DFT (PBEsol) predicts that TiGe (Pnma) has a density of 6.41 g/cm³, an energy above competing phases of 31 meV/atom and a states at Fermi level of 0.23 per eV per atom. When TiGe (orthorhombic, Pmm2) is measured, the density is 5.86 g/cm³.